First-principles data

YbPt₅ (space group Cm, monoclinic), (001)-plane biaxial strain: +2%
functional: HSE06
calculated band gap: 0.00 eV

BaZnS₂O₈ (space group P3̄, trigonal)
functional: r2SCAN
mean atomic volume: 13.3 Å³ per atom

CuIn₆Sb₂ (space group P6̄2m, hexagonal)
functional: SG4
remark: doubtful
density of states within about 0.2 eV of the Fermi energy: 0.430 states/eV per atom

Ba₂Zr₂N₅ (space group P4/mmm, tetragonal), lattice fixed to that of Ba₂Zr₂O₅
functional: PBEsol
bulk modulus B: 141 GPa